Calculations on Hf-site Ta complexed with Hf-site Si (Ta<sub>Hf</sub>–Si<sub>Hf</sub>) in o-hafnia [Pca2<sub>1</sub>] (charge -2, spin 1/2, about C1 symmetry, nucleus: Hf with 7 O at 2.05 to 2.30 Å, 3.47 Å from the atom with the most spin) with DD-PBE0 on HSE06 geometries (remark: hardly checked against measurements for such a metal; the electron may be partly the host's own; the isotropic part lacks core polarization) yield an isotropic component of the ¹⁷⁷Hf hyperfine tensor of 11.8 MHz and a dipolar ¹⁷⁷Hf hyperfine coupling constant T (A∥ = a<sub>iso</sub> + 2T) of -0.27 MHz.